First-principles data

a shorted capacitor of wurtzite Al0.67Sc0.33N (0001) between Nb(111) electrodes, 8 cation planes thick, ordered alloy with zigzag chains of the rarer cation, bcc Nb strained to fit the film, abrupt single-domain model, at the interface that the polarization points away from | r2SCAN+rVV10 (remark: not checked against measurements; the electrode is strained by up to 5.3%) | area-normalised count of contacts from film nitrogen to electrode niobium 16.9 per nm² | minimum N(film)–Nb(electrode) interatomic distance d_min 2.05 Å | average length of interfacial contacts between N atoms of the film and Nb atoms of the electrode 2.39 Å | area-normalised count of contacts from film aluminum to electrode niobium 12.1 per nm² | minimum Al(film)–Nb(electrode) interatomic distance d_min 2.65 Å | average length of interfacial contacts between Al atoms of the film and Nb atoms of the electrode 3.05 Å